- tetragonal AgRh [P4/mmm]: DFT (PBE) density of states N(E) averaged over approximately EF ± 0.4 eV 1.301 states/eV per atom, spin polarization P close to the Fermi level -28.92 %, maximum spin magnetic moment on a single atom 0.667 μB
- tetragonal Sc2CuAu [P4/mmm]: DFT (r2SCAN) density of states N(E) averaged over approximately EF ± 0.4 eV 0.679 states/eV per atom
- RhAl [R-3m]: DFT (PBEsol) (remark: doubtful) density of states N(E) averaged over approximately EF ± 0.4 eV 0.287 states/eV per atom
- rock-salt titanium carbide [Fm-3m]: DFT (PBE) density of states N(E) averaged over approximately EF ± 0.4 eV 0.161 states/eV per atom